Calculated properties

Q: What does r2SCAN give for an O vacancy adjacent to the Si(001)/SiO2 interface in model 3 (0.1 Å into the amorphous SiO2 from interface 1, total charge 0, reaction: Si-Si + H2O → Si-OH + H-Si) (remark: one path at one site in one model; not checked against measurements)?
A: The forward activation energy is 1.75 eV, the activation energy of the reverse reaction is 2.42 eV and the reaction energy ΔE_r (E_FS − E_IS) is -0.67 eV.

Q: What does r2SCAN give for an O vacancy near the interface of orthorhombic HfO2(100) on amorphous SiO2 (5.8 Å into the orthorhombic HfO2 from interface 1, total charge +1, reaction: H in the O vacancy → the vacancy + H on a nearby anion) (remark: one path at one site in one model; not checked against measurements)?
A: The forward activation energy is 2.95 eV.

Task: estimate the HSE06 result for silicon dangling bond with two Si neighbors and one O neighbor, near the interface between Si(001) and HfSiO4 (0.7 Å into the Si from interface 1, the upper (001) face of Si against HfSiO4, total charge 0, reaction: Si• + HF → Si-F + H) (remark: one path at one site in one model; the released atom ends up bonded, not free; not checked against measurements).
Answer: forward activation energy 0.99 eV, activation energy of the reverse reaction 1.79 eV and reaction energy ΔE_r (E_FS − E_IS) -0.80 eV